Formula	Space group	Case	Theory	Remark	E$_{form}$ [eV/atom]	experimental value
BaSiO3	Amm2	-	MACE-MPA-0 (machine-learned potential)	-	-2.81	BaSiO3 (P212121): formation enthalpy -388.7 kcal/mol, or -3.371 eV/atom (298 K)
Nb1 Re1 S2 Se2	P$\bar{6}$m2	-	PBEsol	doubtful: it includes the strain energy of another functional's geometry	-0.65	-
N4 Sc1 Ti3	Pm$\bar{3}$m	-	PET-OMAD-S (machine-learned potential)	-	-1.99	-
Mn2S3	R-3c	-	PBEsol	-	-0.66	-
Ge3 N8 Si3	P$\bar{6}$	-	PBE	-	-0.52	-
Ba3 Fe1 La1 O6	R$\bar{3}$c	-	PBE+U	-	-2.90	-
Dion–Jacobson RbLaTa$_{2}$O$_{7}$	-	-	PBE	doubtful: it includes the strain energy of another functional's geometry	-3.03	-
Zr3GeO8	Pmmm	-	PBEsol	-	-3.01	-
AlB2-type TiB$_{2}$	P6/mmm	-	MS2	doubtful: it includes the strain energy of another functional's geometry	-1.06	formation enthalpy -328 kJ/mol (298 K, calorimetry)
Ca3 Cu2 Hg1 O6	P2/m	-	r2SCAN	-	-1.82	-
HfZrAs3Se	P4mm	-	r2SCAN	doubtful: it includes the strain energy of another functional's geometry	-1.01	-
Fe6SiO8	P63mc	-	PBE+U	-	-1.49	-
Mo1 Se4 W1	P$\bar{6}$m2	-	rSCAN	doubtful: it includes the strain energy of another functional's geometry	-0.70	-
Pb1 Sb2 Te4	I$\bar{4}$m2	-	SevenNet-0 (machine-learned potential)	-	-0.12	-
TiTaCSi	R3m	-	SevenNet-l3i5 (machine-learned potential)	-	-0.74	-
Ir1 Os1 Se4	P2/m	-	LDA	doubtful: it includes the strain energy of another functional's geometry	-0.05	-
Au3 Co3 Fe2	P4mm	-	r2SCAN	-	0.07	-
Ni1 Si1	P6$_{3}$/mmc	starting prototype: NiAs	PBEsol	-	-0.49	Ni1 Si1 (Pnma): formation enthalpy -85.772 kJ/mol
SrSc2TiO6	R32	-	PBEsol	-	-3.18	-
Cd1 Sb4 Sn1 Tl2	Cm	-	PBEsol	-	0.10	-
Ga4 S1 Se3	Cm	-	LDA	-	-0.61	-
Hf1 O8 Zr3	I$\bar{4}$2m	-	optB86b-vdW	doubtful: it includes the strain energy of another functional's geometry	-3.70	-
Cd1 Mg1 O6 Sn2	R3	-	r2SCAN	doubtful: it includes the strain energy of another functional's geometry	-1.99	-
calcite-type FeBO$_{3}$	-	-	PBE+U	-	-2.28	-
zincblende SiGe	-	-	LDA	-	0.02	-
Na6CoSi2O8	P-1	-	PBE+U	-	-2.34	-
Mo1 Pt1 Si1	F$\bar{4}$3m	-	LDA	-	0.05	-
InGaO$_{3}$ II	-	-	PBE	doubtful: it includes the strain energy of another functional's geometry	-1.64	-
Cd1 Cu6 Li1	P4/mmm	-	PBEsol	-	0.03	-
Mn3 Sc2 Si1	P6$_{3}$/mmc	-	PBE	-	-0.37	-
SnSi3C2Ge2	Pmm2	-	PBEsol	-	0.37	-
Cl6 Co1 Rb2 Zn1	P$\bar{3}$m1	-	r2SCAN	-	-1.60	-